* MgRu2B2 in P4/mbm: r2SCAN meta-GGA (remark: metallic, and in good metals electrons carry most of the heat) K/μ 2.14, longitudinal sound velocity v_L 6.97 km/s, S-wave velocity V_S 3.74 km/s, average elastic wave velocity v_m 4.18 km/s, Debye characteristic temperature 566 K, minimum phonon thermal conductivity 1.7 W m-1 K-1
* C1 Sc1 Se1 Y1 in P63mc: r2SCAN meta-GGA K/μ 1.49, longitudinal sound velocity v_L 6.46 km/s, S-wave velocity V_S 3.85 km/s, average elastic wave velocity v_m 4.26 km/s, Debye characteristic temperature 481 K, minimum phonon thermal conductivity 1.1 W m-1 K-1
* Eu3Ga2 in C2/c: r2SCAN meta-GGA (remark: metallic, and in good metals electrons carry most of the heat) K/μ 2.11, longitudinal sound velocity v_L 2.81 km/s, S-wave velocity V_S 1.51 km/s, average elastic wave velocity v_m 1.69 km/s, Debye characteristic temperature 165 K, minimum phonon thermal conductivity 0.35 W m-1 K-1
* Ca1 Ni1 P2 Ru1 in I-4m2: r2SCAN meta-GGA (remark: metallic, and in good metals electrons carry most of the heat) K/μ 1.48, longitudinal sound velocity v_L 6.03 km/s, S-wave velocity V_S 3.59 km/s, average elastic wave velocity v_m 3.98 km/s, Debye characteristic temperature 480 K, minimum phonon thermal conductivity 1.2 W m-1 K-1